the gas-phase reaction ReO3(OMe) → ReO3 + OMe by PBE0-D3(BJ) → Re-O internuclear distance to the outgoing ligand in the undissociated reactant 1.838 Å, Σ(Wiberg-Mayer bond orders) to the leaving ligand 0.84, relaxed force constant of the cleaved bond, before cleavage 482 N/m, sum of Bader atomic charges over the leaving ligand in the reactant -0.44 e, electronic dissociation energy with fragments kept at their geometries in the reactant 425 kJ mol⁻¹